Be3Nb (R-3m): calculated and measured properties

Lattice constant c
- calculated, r²SCAN: 21 Å
- measured: 21.05 Å (NbBe3 type)

Density
- calculated, GGA-PBE: 4.73 g/cm³
- calculated, r2SCAN+rVV10: 4.75 g/cm³
- calculated, r²SCAN: 4.74 g/cm³
- measured: 4.726 g/cm³ (X-ray density)

Lattice constant a
- calculated, r²SCAN: 4.561 Å
- measured: 4.561 Å (hR12)